Simulation summary

Q: What does GGA-PBEsol give for magnesium dicarbide (P42/mnm) (+1.5% isotropic strain within the (100) plane)?
A: The volume is 13 Å³ per atom.

Q: What does PET-OMat-S (machine-learned potential) give for FeIr4 (C2/m)?
A: The bulk modulus is 229 GPa.

Q: What does r²SCAN give for Al4GaNP4 (Imm2) (+2% uniaxial deformation along [001], cell otherwise fixed)?
A: The electron effective mass is 0.23 electron masses.

Task: estimate the r²SCAN result for Y3Rh2ZnIn3 (P-62m).
Answer: lattice constant a 7.706 Å, lattice constant c 3.742 Å, density 7.613 g/cm³ and mean distance to the nearest neighbour 2.868 Å

Task: estimate the HSE06 result for alpha-AgGaO2 (R-3m) (+2.25% biaxial strain in the (0001) plane, other dimensions held).
Answer: electron effective mass 0.34 electron masses

Q: What does PBEsol+DMFT give for TaFeAs (P-62m)?
A: The calculated band gap is 0.0 eV.

In the lab, unstrained PtS (P42/mmc) shows an optical gap of 0.8 eV (300 K, direct).
Task: estimate the WC result for tetragonal platinous sulfide (-0.75% isotropic strain within the (001) plane).
Answer: calculated smallest direct gap 0.382 eV

Q: What does r²SCAN give for Mo3Zn (Pm-3n)?
A: The volume is 15 Å³ per atom.

Task: estimate the LDA result for KTcCl6 (R-3m) (+1.12% shear strain between [1-100] and [11-20]).
Answer: density of states within about 0.2 eV of the Fermi level 1.331 states/eV per atom

Q: What does r²SCAN give for SrCu2SnSb2 (P-3m1)?
A: The formation energy is -0.3 eV per atom.

Q: What does OFR2 give for Sc2Pt8P (P4/mmm)?
A: The volume is 15 Å³ per atom.

Q: What does MACE-MPA-0 (machine-learned potential) give for YScOS2 (P4/nmm) (remark: without LO-TO splitting)?
A: The highest zone-center phonon is 551 cm⁻¹.